Cd2Zn4S3Se3 (P3m1), +1% biaxial strain in the (10-10) plane by PET-OMAD-S (machine-learned potential) (remark: without LO-TO splitting) => top zone-centre optical mode 315 1/cm
tetragonal Cu2 In1 Mg3 (P4/mmm), under biaxial strain of +1.5% in the (001) plane, other dimensions fixed by GGA-PBEsol (remark: doubtful: the k-mesh, or the interpolation on it, may be too coarse; without LO-TO splitting) => top zone-centre optical mode 258 1/cm